Within hybrid DFT (HSE06), an isolated sheet of PbSe (uniaxially strained in-plane by -1%, normal to a shortest lattice vector) is found to have an ionization potential (IP) of 4.60 eV.
An isolated sheet of ordered In0.5Ga0.5S was studied in DFT (LDA) (remark: doubtful), where its ionization potential (IP) equals 6.35 eV.
An isolated sheet of ordered In0.75Ga0.25Se (ε_biax = +1% in plane) was studied in HSE06@PBE (remark: doubtful), where its ionization potential (IP) equals 6.29 eV.
An isolated sheet of PtSe2 was studied in DFT (PBEsol), where its ionization potential (IP) equals 5.73 eV.
An isolated sheet of InTe was studied in PW91, where its ionization potential (IP) equals 5.47 eV.
An isolated sheet of Ga5InTe6 (ε_biax = -1.2% in plane) was studied in r2SCAN+D3(BJ), where its ionization potential (IP) equals 5.19 eV.
Within hybrid DFT (HSE06), a sheet of InSbSe3 (on the lattice of BiSbSe3) (remark: doubtful) is found to have an ionization potential (IP) of 5.76 eV.
Within HSE06@PBE, an isolated sheet of LaOBiS2 (ε_biax = -1.6% in plane) is found to have an ionization potential (IP) of 5.41 eV.